Computed values

When tricarbonyl(trimethylenemethane)ruthenium adsorbed on a full inhibitor layer of 1,2,4-triazole (bound by triazole + OH* → C2H2N3* + H2O; 3.4 per nm²) on a-SiO2 with a surface OH coverage of 4.1 per nm² (lateral cell area: 1.45 nm²) is calculated with optB88-vdW//r2SCAN+rVV10 (remark: not checked against measurements; one patch of a glass that a learned potential made; the slab has a lower form), the molecular adsorption energy (negative if bound) is -0.77 eV. When tricarbonyl(trimethylenemethane)ruthenium adsorbed on a full inhibitor layer of pyridine (bound by pyridine → pyridine*; 2.5 per nm²), less one molecule per cell, on clean ruthenium (0001) surface (lateral cell area: 1.57 nm²) is calculated with r2SCAN+rVV10 (remark: not checked against measurements), the molecular adsorption energy (negative if bound) is -3.12 eV. We ran rev-vdW-DF2//r2SCAN+rVV10 on (2,4-dimethylpentadienyl)(ethylcyclopentadienyl)ruthenium adsorbed on a-Al2O3 with a surface OH coverage of 7.2 per nm² (lateral cell area: 1.11 nm²) (remark: not checked against measurements; one patch of a glass that a learned potential made; the slab has a lower form) and found that its molecular adsorption energy (negative if bound) is -1.09 eV. When tetrakis(dimethylamido)hafnium adsorbed on amorphous Si3N4 surface with 4.3 F atoms and 4.3 NH groups per nm² (lateral cell area: 1.16 nm²) is calculated with HSE06-D3(BJ)//r2SCAN+rVV10 (remark: not checked against measurements; one patch of a glass that a learned potential made; the slab has a lower form), the molecular adsorption energy (negative if bound) is -1.50 eV. When tricarbonyl(trimethylenemethane)ruthenium adsorbed on a full inhibitor layer of butyltrihydroxysilane (bound by Si(nBu)(OH)3 → SiC4H11O3* + ½ H2; 5.6 per nm²) on TiN (100), bare (lateral cell area: 1.78 nm²) is calculated with r2SCAN+rVV10 (remark: not checked against measurements; its electronic state is in doubt), the molecular adsorption energy (negative if bound) is -0.36 eV. When MoCl5 adsorbed on a full inhibitor layer of methanesulfonic acid (bound by MeSO3H → CH3SO3* + ½ H2; 6.1 per nm²), less one molecule per cell, on clean tungsten (110) surface (lateral cell area: 1.48 nm²) is calculated with optB88-vdW//r2SCAN+rVV10 (remark: not checked against measurements), the molecular adsorption energy (negative if bound) is -2.14 eV.